Calculated properties

reaction cyclo[CH2CH2CH2CHCH]* → cyclo[CH2CH2CHCHCH]* + H* on Si-terminated hexagonal MoSi2(10-11) by rev-vdW-DF2 (remark: a much lower path may exist) -> C-H separation at the saddle point for the dissociating bond 1.40 Å, imaginary frequency of the transition state (magnitude, rigid slab) 798 1/cm, total net Bader charge of the adsorbed species in the TS geometry -0.58 e, zero-point energy correction to the forward activation energy -0.19 eV
H–Ir pair (neutral atoms, isolated), lowest potential curve found, separated-atom asymptote set to zero by scalar-relativistic CCSD(T) (remark: not checked against measurements; lacks spin-orbit coupling, which matters here) -> interatomic potential at 1 Å 4.756 eV, interatomic potential at 1.1 Å 1.030 eV, interatomic potential at 1.2 Å -1.152 eV, interatomic potential at 1.3 Å -2.359 eV
amorphous Ga-Zn-O with Ga:Zn = 1:2, O atom (bonded to 1 Ga and 2 Zn; 2.59 Å from the defect) at interstitial H (charge -1; as H on metal; nearest metals Ga at 1.5 Å, Zn at 2.2 Å, Zn at 2.3 Å, Zn at 2.9 Å and Zn at 3.4 Å) by DFT-r2SCAN (remark: not checked against measurements; a learned potential made the glass; usually not the lowest form at this charge; without the cell's charged background, about 0.2 eV higher per unit of positive charge; with the core hole its sign may differ) -> ΔE_B(O 1s, initial state) with respect to the pristine-film O average -0.18 eV, initial-state O 1s core-level binding energy shift relative to the same atom in the defect-free structure -0.28 eV
amorphous mixed oxide of indium, gallium and zinc in the atomic proportions 1:1:4, O atom (bonded to 1 In and 3 Zn; 3.03 Å from the defect) at an O vacancy (charge +2; the missing O was bonded to 1 Ga and 3 Zn; nearest metals Zn at 1.8 Å, Zn at 2.3 Å, Zn at 2.3 Å, Ga at 2.3 Å and Ga at 3.2 Å) by DFT-r2SCAN (remark: such values missed their lab check; a learned potential made the glass; includes a lasting rearrangement of the glass) -> ¹⁷O quadrupole coupling constant (C_Q) 3.76 MHz, electric field gradient asymmetry parameter 0.65
prereaction complex for the ligand exchange MoOCl3(g) + SiH2I2(g) → MoOCl2I(g) + SiH2ClI(g), doublet spin state by ωB97X-D3(BJ) -> Si–Cl distance (bond formed in the reaction) 3.19 Å, Mayer bond order (MBO) of the Si–Cl bond created during the reaction 0.09
gas-phase dissociative ionization e⁻ + InH2Et → InH2 + C2H5⁺ + 2 e⁻ by r2SCAN-D4//ωB97X-D3(BJ) (remark: not checked against measurements) -> thermodynamic threshold energy at 0 K 10.49 eV
surface reaction WBr5* + Si* → WBr4* + SiBr* on the Si-terminated (112) surface of tetragonal WSi2 by harmonic transition-state theory on rev-vdW-DF2 (remark: this method missed its lab check on barriers; further bonds break past the saddle) -> log10 of the forward rate constant in s⁻¹ at 200 °C, per site at unit coverages 3.5, log10 of the forward rate constant in s⁻¹ at 300 °C, per site at unit coverages 5.1, log10 of the forward rate constant in s⁻¹ at 400 °C, per site at unit coverages 6.2
pre-reaction complex for the gas-phase abstraction reaction RhCl(PF3)2 + SiH3 → Rh(PF3)2 + SiH3Cl, doublet spin state by PW6B95-D3(BJ)//ωB97X-D3(BJ) (remark: not checked against measurements) -> H − H(separated reactants) at 298 K -180.3 kJ mol⁻¹
CH3C(CH)O adsorbed on NiSi(111) exposing both Ni and Si atoms by optB88-vdW//rev-vdW-DF2 (remark: the same calculation in rev-vdW-DF2 missed its lab check) -> E_form (ref. CH4(g), H2O(g), H2(g)) 1.53 eV
AlPt (P213), freestanding (111) thin film (t = 0.56 nm), asymmetric slab of 8 atomic layers, Pt-terminated top surface cut 0.87 Å above the next Al layer, T = 300 K, transport along [1-21] by DFT-r2SCAN (remark: not checked against measurements) -> width-normalized ballistic conductance 3.27 G₀/nm, G_ballistic/A 0.450 ×10¹⁵ S/m², ballistic conductance per unit area relative to bulk 2.25, electrical conductivity normalized to the bulk value for the same constant relaxation time 1.76
gas-phase dissociative ionization e⁻ + Ta(NtBu)H2 → Ta(NtBu)H⁺ + H + 2 e⁻ by ωB97M-V//ωB97X-D3(BJ) (remark: not checked against measurements) -> thermodynamic threshold energy at 0 K 9.94 eV
c-boron nitride, Cr_B defect, lowest-energy configuration for each charge state by DD-r2SCAN (remark: not checked against measurements) -> trap level E_t − E_v (+/0) 3.11 eV, d(E_T − E_V)/dp, +1/0 level 7 meV/GPa, pressure derivative of the (+1/0) level depth below the conduction-band minimum -3 meV/GPa
eta2-AlCu, (110) surface orientation, in-plane transport direction orthogonal to [1-10], no grain boundaries, purely diffuse surface scattering by r2SCAN + a Boltzmann size-effect model (remark: not checked against measurements; its bulk resistivity comes from a calculation that missed its lab check) -> resistivity at 295 K for a film thickness of 5 nm 14.1 μΩ-cm, resistivity at 295 K for a film thickness of 10 nm 9.78 μΩ-cm, resistivity at 295 K for a film thickness of 20 nm 7.32 μΩ-cm
amorphous In-Ga-O with In:Ga = 3:1, In atom (bonded to 6 O; 2.47 Å from the defect) at interstitial H (charge -1; as a hydroxyl; nearest metals Ga at 2.5 Å, Ga at 2.5 Å, In at 2.5 Å, In at 2.6 Å and In at 2.7 Å) by DFT-r2SCAN (remark: not checked against measurements; a learned potential made the glass; metals trap two of the electrons, and in HSE06 such forms are almost never as stable as charge +1; without the cell's charged background, about 0.2 eV higher per unit of positive charge; with the core hole its sign may differ) -> ΔE_B(In 1s, initial state) with respect to the pristine-film In average 0.03 eV, initial-state In 1s core-level binding energy shift relative to the same atom in the defect-free structure 0.05 eV
TiO2:Hf (rutile, 1 Hf_Ti in 8 f.u.), stress-free, space group C2/m, the ideal rutile cell's axes a ≤ b by r2SCAN+rVV10 (remark: not checked against measurements) -> lattice constant a 4.621 Å, b lattice parameter 4.621 Å, lattice constant c 2.987 Å, volume per formula unit 31.88 Å^3, maximum angular distortion of the unit cell from 90° 0.5 deg
near-interfacial regular Zn-O bond in model 2 of the amorphous SiO2/InGaZnO4 stack, both layers being amorphous, 0.1 Å into the amorphous SiO2 from interface 1, total charge 0, reaction: Zn-O + H2O → Zn-OH + H-O by HISS + transition-state theory with a kT/h prefactor (remark: one path at one site in one model; not checked against measurements) -> log10 k_−1 (k_−1 in s⁻¹, reverse step, ZPE-corrected) at 125 °C 4.7, log10 k_−1 (k_−1 in s⁻¹, reverse step, ZPE-corrected) at 400 °C 8.3
hcp rhenium, crystal structure from r2SCAN by r2SCAN + Boltzmann transport with a constant mean free path (remark: this method missed its lab check; the lattice has imaginary phonons at 295 K in one or more functionals) -> 295 K Hall concentration (unsigned, from the mean Hall coefficient) 12.6 ×10²² cm⁻³, Hall mobility at 295 K divided by the mean free path in nm 0.821 cm²/(V s)
NH3(a) + O(a) → NH2(a) + OH(a) step at the silicon-terminated (011) plane of IrSi (indexed with b < a < c) by RPBE//rev-vdW-DF2 (remark: a lower minimum lies just before the saddle; the saddle is mainly another motion than the bond's breaking; the top lies below the separated reactants or products) -> activation energy relative to the separately adsorbed reactants -0.32 eV
InGaZnO4 in the amorphous phase, In atom (with a share of the trapped electrons; neighbours O at 2.08, 2.10 and 2.36 Å; nearest metal Zn at 2.93 Å; 3.27 Å from the defect) at an O vacancy holding one H (charge -1; as H on metal; the missing O was bonded to 2 In, 1 Ga and 1 Zn; nearest metals Zn at 1.6 Å, Ga at 2.2 Å, In at 2.4 Å, Ga at 3.1 Å and In at 3.3 Å) by HSE06 on r2SCAN geometries (remark: such values missed their lab check, which had only other elements; a learned potential made the glass; metals trap two of the electrons, and in HSE06 such forms are almost never as stable as charge +1) -> ¹¹⁵In NQCC (C_Q) 487 MHz, electric field gradient asymmetry parameter 0.48
e + GeCl2(THF) → GeCl(THF)⁻ + Cl (gas-phase dissociative attachment, anion as a weakly bound complex of fragments), thf: tetrahydrofuran by r2SCAN-D4//ωB97X-D3(BJ) (remark: not checked against measurements) -> thermodynamic threshold energy at 0 K 3.21 eV
amorphous In-Ga-O with In:Ga = 1:1, Ga atom (bonded to 5 O; to 6 O without the defect; 3.37 Å from the defect) at an O vacancy holding one H (charge -1; as H on metal; the missing O was bonded to 3 In and 1 Ga; nearest metals In at 2.0 Å, Ga at 2.1 Å, In at 2.2 Å, In at 2.4 Å and Ga at 3.2 Å) by DFT-r2SCAN (remark: not checked against measurements; a learned potential made the glass; it may ionize in a larger cell; metals trap two of the electrons, and in HSE06 such forms are almost never as stable as charge +1; without the cell's charged background, about 0.2 eV higher per unit of positive charge; with the core hole its sign may differ) -> ΔE_B(Ga 1s, initial state) with respect to the pristine-film Ga average 0.17 eV, initial-state Ga 1s core-level binding energy shift relative to the same atom in the defect-free structure 0.04 eV
surface reaction CH2CHCH_ads → CH2CHC_ads + H_ads on CoSi(100), Co/Si termination by harmonic transition-state theory on r2SCAN+rVV10//rev-vdW-DF2 (remark: the same calculation in rev-vdW-DF2 missed its lab check on barriers; the slab's lower magnetic state isn't used) -> log10(k_1/s⁻¹), forward step, T = 200 °C 4.2, log10(k_1/s⁻¹), forward step, T = 300 °C 5.8, log10(k_1/s⁻¹), forward step, T = 400 °C 6.9, common logarithm of the rate constant of the back reaction in s⁻¹ per site, at 300 °C and unit coverages 8.6
polar orthorhombic (Pca21) HfO2 with Y on 6.25% of the cation sites and Ta on 6.25% of the cation sites, zero stress, single Hf28Y2Ta2O64 SQS, single domain, axis 1 ∥ long axis, axis 3 ∥ P (fluorite reference) by DFT-PBEsol (remark: not checked against measurements) -> C11 379 GPa, C22 391 GPa, C33 379 GPa, C23 130 GPa, C13 117 GPa, C12 149 GPa
In0.5Al0.5As grown pseudomorphically on In0.5Ga0.5As(001), mean line of the regular Ga atoms inside the In0.5Ga0.5As in a stack by HSE06 ΔSCF (remark: one small model of the interface; the alloy is an ordered stand-in) -> Ga 2p BE shift with respect to GaCl3 vapour (energy zero: In0.5Ga0.5As valence band maximum for the solid, vacuum level for the vapour) -9.55 eV
glassy HfF4, reaction Hf(HCOO)3* + F* → Hf vacancy + HfF(HCOO)3(g) at a top Hf atom (originally bonded to 6 F), lateral cell area of 1.39 nm² by rev-vdW-DF2//r2SCAN+rVV10 (remark: not checked against measurements; one site of one small amorphous model) -> desorption energy of the volatile etch product 3.14 eV
gas-phase protolysis Rh(CH2CHCHCH2)Cp + HCOOH → Rh(CH2CHCHCH2)(HCOO) + CpH by ωB97X-D3(BJ) -> ΔS‡(298 K, 1 bar) relative to separated reactants on the singlet surface -171.1 J/(mol K), zero-point energy correction to the activation enthalpy from separated reactants (singlet pathway) -12.3 kJ mol⁻¹
the gas-phase reaction SiCl3(NEtMe) → SiCl2(NEtMe) + Cl by PBE0-D3(BJ) -> Si-Cl bond length to the leaving ligand in the reactant 2.049 Å, sum of Wiberg-Mayer bond orders to the leaving ligand 0.85, compliance-based force constant of the bond that breaks 269 N/m, net Bader charge on the leaving group in the reactant -0.77 e, vertical electronic dissociation energy (unrelaxed fragments) 460 kJ mol⁻¹
clean (100) surface of TiN, reaction WF6 → WF5* + F* at a full inhibitor layer of acetic acid (bound by AcOH → C2H3O2* + ½ H2; 5.6 per nm²), lateral cell area: 1.78 nm² by rev-vdW-DF2//r2SCAN+rVV10 (remark: not checked against measurements; from a constrained structure, not a true saddle; other bonds change too; the inhibitors move aside, over an unknown barrier) -> transition-state level, with the zero of energy at the separated reactants 0.21 eV, inhibitor-induced shift in transition-state energy (inhibited minus uninhibited surface, each at its best site) 2.57 eV
hexagonal gallium mononitride, Fe_Ga–H_i complex, charge 0, spin 2, about Cs symmetry, nucleus: Ga with 4 N at 1.92 to 1.96 Å, 3.4 Å from the atom with the most spin by r2SCAN on HSE06 geometries (remark: the isotropic part lacks core polarization; in a test radical the isotropic part was over 25% off the all-electron value) -> isotropic hyperfine parameter a(⁶⁹Ga) 13.4 MHz, ⁶⁹Ga anisotropic hyperfine parameter b (A∥ = a + 2b) 1.26 MHz
amorphous SiO2 with 4.1 OH per nm², reaction O-H* + HfI4 → O-HfI3* + HI at a full inhibitor layer of trimethoxy(propyl)silane (bound by Si(nPr)(OMe)3 + H* → SiC5H13O2* + CH4O; 2.8 per nm²), less one molecule per cell,, 1.45 nm² cell by HSE06-D3(BJ)//r2SCAN+rVV10 (remark: not checked against measurements; one patch of a glass that a learned potential made; the slab has a lower form) -> transition-state level, with the zero of energy at the separated reactants -1.08 eV, activation energy E_a referenced to the adsorbed state 0.47 eV, inhibitor-induced shift in transition-state energy (inhibited minus uninhibited surface, each at its best site) -0.14 eV, adsorbed-product state energy with respect to the isolated reactants -1.46 eV, reaction energy from the separated reactants to the separated products -1.03 eV
clean W(110), reaction SiMe2(C2H4CF3)(NMe2) → SiMe2(C2H4CF3)* + NMe2* (SiMe2(C2H4CF3)(NMe2) = (dimethylamino)dimethyl(3,3,3-trifluoropropyl)silane), lateral cell area: 1.13 nm² by r2SCAN+rVV10 (remark: this method missed its lab check on barriers; a lower path may exist; crowded by its periodic images) -> activation energy E_a referenced to the adsorbed state 0.61 eV, transition-state level, with the zero of energy at the separated reactants -0.93 eV
gaseous Ga(NCO), name: (isocyanato)gallium by ωB97M-V without VV10//ωB97X-D3(BJ) (remark: not checked against measurements) -> mean static electronic polarisability 8.12 Å^3